formula, case, functional, separation of the aluminum and carbon atoms between which the reaction forms a bond [Å], Mayer bond order of the Al–C bond formed in the reaction
intermediate of the gas-phase ligand exchange Rh(C2H4)2Cp + AlCl3 → Rh(C2H4)2Cl + AlCpCl2, "2S+1 = 1, both reactant-side and product-side bonds present", ωB97X-D3(BJ), 2.03, 0.94